Formula; System; Functional; Remark; Thermochemical onset at 0 K [eV]
gas-phase dissociative electron attachment e⁻ + BuPO3H2 → CH3CH2CH2CH2P(O)OH⁻ + OH; parent molecule: butylphosphonic acid; PBE0-D3(BJ)//ωB97X-D3(BJ); not checked against measurements; 3.24
dissociative electron attachment to gas-phase RuOCl2 yielding RuCl2⁻ + O; -; ωB97M-V//ωB97X-D3(BJ); "not checked against measurements; unsure, as CCSD(T) disagrees; a ground state's spin is unsure"; 1.30